Simulation summary

BEEF-vdW predicts that tetragonal MnFe6PtNi8 intermetallic (I4mm) has a density of states within about 0.4 eV of the Fermi energy of 0.907 states/eV per atom, a spin polarisation of the electronic states near the Fermi level of -29.76 % and a maximum spin magnetic moment on a single atom of 2.911 μ_B.
r2SCAN predicts that orthorhombic FeCoNi5Pt intermetallic (Immm) has a density of states within about 0.4 eV of the Fermi energy of 0.814 states/eV per atom, a spin polarisation of the electronic states near the Fermi level of -65.68 %, a Hill-averaged shear modulus GH of 104.8 GPa, a polycrystalline Young's modulus (Hill) of 270.6 GPa, a maximum spin magnetic moment on a single atom of 3.289 μ_B and a FeCoPt6–FeCoNi6 mixing energy (Fm-3m endmembers as reference) of -7.317 meV/atom.
rev-vdW-DF2 predicts that trigonal HfZr4Se7Te3 (P3m1) has a density of states within about 0.4 eV of the Fermi energy of 0.245 states/eV per atom.
SG4 gives a neutral In-site vacancy in monoclinic FrTl2In intermetallic (P21/m) (32-atom host supercell) a density of states within about 0.4 eV of the Fermi energy of 0.508 states/eV per atom.